{"compound": "SrMg2Zn2Ge2", "space_group": "R-3m", "system": "Au at the Zn position, 1 in every 8 substituted", "method": "HSE12s", "remark": "doubtful", "DOS near E_F (about ±0.4 eV) [states/eV per atom]": 0.185}
{"compound": "BaSn2Te3 (110)", "space_group": "Pmc21", "system": "d_slab = 4.1 Å", "method": "LDA", "ionisation energy [eV]": 4.70}